First-principles data

monoclinic VTe2, (010) in-plane biaxial strain of +2% by r²SCAN+D3(BJ) -> longest distance from V to its first shell of neighbours 2.819 Å, strain normal to the (010) plane -0.875 %
Ir4V2Ti2ScY [#21], (001) in-plane biaxial strain of -4.5% by r2SCAN -> longest distance from V to its first shell of neighbours 2.450 Å, strain normal to the (001) plane 5.580 %
VPd4Au3 [Fmmm], -3% biaxial strain in the (001) plane by r2SCAN -> longest distance from V to its first shell of neighbours 2.761 Å
CV2 [Pbcn], at 5 GPa by r2SCAN -> longest distance from V to its first shell of neighbours 2.025 Å, change in volume -1.844 %
AuV2 [#12], (100) in-plane biaxial strain of -0.5% by r2SCAN -> longest distance from V to its first shell of neighbours 3.196 Å, strain normal to the (100) plane 0.580 %
Ti3V2Si4 [#14], (001) in-plane biaxial strain of -0.75% by r2SCAN -> longest distance from V to its first shell of neighbours 2.721 Å, strain normal to the (001) plane 0.358 %
Fe5VS8 [#6], P = 20 GPa by r2SCAN -> longest distance from V to its first shell of neighbours 2.264 Å, change in volume -16.54 %
Al5Cr2V2 [#71], (001) in-plane biaxial strain of -1% by PBEsol -> longest distance from V to its first shell of neighbours 2.801 Å, strain normal to the (001) plane 0.601 %